DFT results

Q: What does DFT-r2SCAN give for the growth-type intrinsic stacking fault (I1) on (0001) in beryllium oxide (P6$_{3}$mc, #186) (under 2% compressive biaxial strain in the plane, repeated every 51 Å) (remark: not checked against measurements)?
A: The calculated bandgap narrowing is 0.026 eV, the valence band maximum relative to that of the perfect crystal is 0.018 eV and the conduction band offset relative to the perfect crystal (positive upward) is -0.008 eV.

Q: What does TASK on r2SCAN geometries give for the antiphase boundary on (110) in ZnSe (F-43m) (after sliding sideways from the ideal structure, under 2% tensile biaxial strain in the plane, repeated every 30 Å) (remark: not checked against measurements)?
A: The calculated bandgap narrowing is 1.417 eV, the valence band maximum relative to that of the perfect crystal is 0.804 eV and the conduction band offset relative to the perfect crystal (positive upward) is -0.613 eV.

Q: What does HSE06 on r2SCAN geometries give for the shifted (110) APB in cadmium sulfide (F$\bar{4}$3m, #216) (after sliding sideways from the ideal structure, repeated every 30 Å) (remark: not checked against measurements; a shift away from the gap comes only from the repetition)?
A: The calculated bandgap narrowing is 0.065 eV, the valence band maximum relative to that of the perfect crystal is 0.113 eV and the conduction band offset relative to the perfect crystal (positive upward) is 0.048 eV.

Task: estimate the DFT-r2SCAN result for the anti-phase boundary on the (110) plane in boron arsenide (F$\bar{4}$3m, #216) (after sliding sideways from the ideal structure, under 3% tensile strain along the plane's normal, counting the work against that constant stress, repeated every 32 Å) (remark: not checked against measurements).
Answer: calculated bandgap narrowing 0.075 eV, valence band maximum relative to that of the perfect crystal 0.026 eV and conduction band offset relative to the perfect crystal (positive upward) -0.049 eV

Task: estimate the DFT-r2SCAN result for the double Shockley stacking fault (6,2) on (0001) in SiC (P63mc) (4H polytype, Zhdanov numbers counted towards the Si face, under 2% compressive biaxial strain in the plane, repeated every 51 Å) (remark: not checked against measurements).
Answer: calculated bandgap narrowing 0.612 eV, valence band maximum relative to that of the perfect crystal 0.031 eV and conduction band offset relative to the perfect crystal (positive upward) -0.581 eV

Task: estimate the HSE06 on r2SCAN geometries result for the intrinsic-type stacking fault on the (111) plane of zinc telluride (F$\bar{4}$3m, #216) (under 3% compressive strain along the plane's normal, counting the work against that constant stress, repeated every 48 Å) (remark: not checked against measurements; a shift away from the gap comes only from the repetition).
Answer: calculated bandgap narrowing 0.000 eV, valence band maximum relative to that of the perfect crystal -0.010 eV and conduction band offset relative to the perfect crystal (positive upward) -0.010 eV

Q: What does DFT-r2SCAN give for the antiphase boundary on (110) in InAs (F-43m) (after sliding sideways from the ideal structure, under 2% tensile biaxial strain in the plane, repeated every 30 Å) (remark: not checked against measurements; a shift away from the gap comes only from the repetition; the bands overlap)?
A: The calculated bandgap narrowing is 0.144 eV, the valence band maximum relative to that of the perfect crystal is 0.364 eV and the conduction band offset relative to the perfect crystal (positive upward) is 0.220 eV.

Q: What does DFT-r2SCAN give for the (10$\bar{1}$0) IDB* in indium nitride (P6$_{3}$mc, #186) (under 3% compressive strain along the plane's normal, counting the work against that constant stress, repeated every 30 Å) (remark: not checked against measurements; a shift away from the gap comes only from the repetition)?
A: The calculated bandgap narrowing is -0.017 eV, the valence band maximum relative to that of the perfect crystal is 0.000 eV and the conduction band offset relative to the perfect crystal (positive upward) is 0.018 eV.